Simulation summary

formula, symmetry, system, functional, remark, result
BaCrS3, "P63/mmc, hexagonal", "Al dopant on a Cr site, 1 in 6", PBEsol+DMFT, -, largest lasting magnetic moment of any d shell in the paramagnetic regime 1.878 μB; instantaneous d-shell moment (maximum over sites) 2.522 μB
Cr4Al3, "I4/mmm, tetragonal", "Ga dopant on an Al site (next to 8 Al and 6 Cr), 1 in 15", DFT (PBEsol), -, lattice parameter along the a axis 2.955 Å; lattice parameter c 20.12 Å; ⟨d⟩ from the doped site to its 14 NNs 2.767 Å; atomic volume change ΔΩ/Ω0 -0.047 %
Al2Te2ClBr, Cm, "neutral Br interstitial, 36-atom cell", DFT-LDA, -, theoretical widest DOS gap near the Fermi level EF 1.734 eV; theoretical energy gap between occupied and unoccupied states 0.000 eV
Ca3InNSb2, Immm, "Te substituting for Sb, 1 in 10", hybrid DFT (HSE06), -, ΔE_sub -1.33 eV
Mo2OsTe4, "P-1, triclinic", -, DFT (PBEsol), -, V/N 24.7 Å³/atom
Ca2Nb4Ir3Pt, "Amm2, orthorhombic", -, PET-OMAD-S (machine-learned potential), -, incompressibility 147 GPa
CaLaCo4P4, "P4/mmm, tetragonal", -, SevenNet-0 (machine-learned potential), -, Hill-averaged shear modulus GH 35.63 GPa; modulus of elasticity (Hill average) 94.30 GPa; elastic stiffness coefficient c11 176.9 GPa; elastic stiffness coefficient c12 67.00 GPa; elastic stiffness coefficient c13 71.45 GPa; elastic stiffness coefficient c33 85.29 GPa
Cr3PtN, "Pm-3m, cubic", "S dopant on a N site, 1 in 8", DFT (PBEsol), doubtful, density of states within about 0.4 eV of the Fermi energy 1.071 states/eV per atom; spin polarization near the Fermi level -1.26 %; largest local spin magnetic moment μ_spin 0.967 μB
ScHf2Zn3, "P4/mmm, tetragonal", -, DFT (PBEsol), -, V/N 17.5 Å³/atom
Ti2GeO6, C2/c, "(010) surface, 12.3 Å film", DFT (PBEsol), -, IP 6.52 eV
SrNiGa3, "I4mm, tetragonal", "(100) surface, 10.7 Å film", DFT (r2SCAN), doubtful, density of states within about 0.2 eV of the Fermi energy 0.560 states/eV per atom
CuBiSeTe, "R-3m, rhombohedral", -, DFT-LDA, -, theoretical minimum direct band gap 0.307 eV
TiTaMo4, "Cmmm, orthorhombic", -, r2SCAN+SOC, -, density of states within about 0.2 eV of the Fermi energy 0.565 states/eV per atom
K2CdPbO4, "P2/m, monoclinic", "neutral vacant K site (site 2 of 2), 32-atom cell", MS0, -, total spin magnetic moment of the cell 0.999 μB; largest local spin magnetic moment μ_spin 0.110 μB
LiAuH2, "R-3m, rhombohedral", "(10-10) surface, 9.1 Å film", sX-LDA, -, electron affinity (EA) 4.00 eV
InGa4AlAs2N4, "P1, triclinic", -, DFT (r2SCAN), -, harmonic average of the effective mass of holes over crystal directions 0.939 m_e; ΔE_mix vs. P3 InGa4AlN6 and P3 InGa4AlAs6 141.4 meV per atom
Zr5C3Sn2, "P-1, triclinic", "neutral vacant Zr site (site 2 of 3), 30-atom cell, from the pure elements", r2SCAN+SOC, doubtful: it includes the strain energy of another functional's geometry, E_form 4.54 eV
Cd5HgS2Se4, P3, -, DFT (PBEsol), -, theoretical widest DOS gap near the Fermi level EF 0.365 eV; theoretical energy gap between occupied and unoccupied states 0.365 eV
Ga2PSb, "I-42d, tetragonal", "(110) surface, 8.2 Å film", DFT (r2SCAN), -, IP 5.13 eV
Sc4AgCu2Ga, "R-3m, rhombohedral", -, PET-MAD-S 1.6 (machine-learned potential), -, V/N 18.1 Å³/atom
NaO, "Cmce, orthorhombic", "(110) surface, 6.4 Å film", TASK, "doubtful: the cell, or its vacuum, may be too small for this result", theoretical minimum direct band gap 2.921 eV
ScGa11Ge6O30, "P1, triclinic", -, DFT (r2SCAN), -, heat of formation -2.03 eV per atom
Y2PdGe2, "P4/mbm, tetragonal", -, BLYP, doubtful: it includes the strain energy of another functional's geometry, heat of formation -0.80 eV per atom
V3Ru, Cmcm, "(001) surface, 10.4 Å film", DFT (r2SCAN), -, average nearest-neighbor distance ⟨dNN⟩ 2.522 Å; slab thickness between the outermost nuclei 8.327 Å; closest atom–atom distance 2.509 Å